{"compound": "Pd4Ge(100) surface", "space_group": "Cmmm", "system": "d_slab = 8.0 Å", "method": "r²SCAN", "workfunction [eV]": 4.61}
{"compound": "Sr2CaPd3Sb4", "space_group": "C222", "system": "lithium replacing palladium (8-fold site), substituted fraction x = 1/9", "method": "r²SCAN-L", "remark": "doubtful: it includes the strain energy of another functional's geometry", "ΔE_sub [eV]": -0.32}
{"compound": "Ca4PtAu", "space_group": "P4/mmm", "method": "r²SCAN+D3(BJ)", "enthalpy of formation [eV per atom]": -0.68}
{"compound": "Pb2FeTaO6", "space_group": "Amm2", "system": "neutral Pb vacancy, 30-atom cell, from the pure elements", "method": "r²SCAN", "remark": "not the ground state", "formation energy [eV]": 3.22}
{"compound": "WMo3N2", "space_group": "P-4m2", "system": "neutral vacant molybdenum site (site 3 of 3), 24-atom host supercell, chemical potentials taken from the elemental phases", "method": "rVV10", "remark": "doubtful: it includes the strain energy of another functional's geometry", "formation energy [eV]": 0.54}
{"compound": "Cd3HgS2Te2", "space_group": "R3m", "system": "iodine replacing tellurium (next to 1 Cd and 3 Hg), substituted fraction x = 1/8", "method": "r²SCAN+D3(BJ)", "calculated maximum gap around the Fermi energy [eV]": 0.239, "calculated highest occupied to lowest unoccupied eigenvalue gap [eV]": 0.000}
{"compound": "Zr2Sn2S7Se", "space_group": "Pm", "system": "sheet, 1L", "method": "r²SCAN+D3(BJ)", "EA [eV]": 6.17}
{"compound": "HfCu2Al", "space_group": "P6_3/mmc", "method": "r²SCAN+SOC", "calculated band gap E_g [eV]": 0.00}
{"compound": "SrIn2O4", "space_group": "P2_1/m", "method": "evGW0@PBEsol", "median optical transition energy [eV]": 9.821}
{"compound": "SrY2Ni4Ga2(001) surface", "space_group": "C2/m", "system": "d_slab = 7.8 Å", "method": "HSE", "calculated band gap E_g [eV]": 0.00}
{"compound": "Y2OS2(001) surface", "space_group": "P2_1/c", "system": "d_slab = 6.7 Å", "method": "r²SCAN+rVV10", "surface energy [J/m^2]": 1.03}
{"compound": "YTiF6", "space_group": "Fm-3m", "system": "(001) surface, 8.2 Å film", "method": "HSE", "highest spin moment of any atom [Bohr magnetons]": 0.725}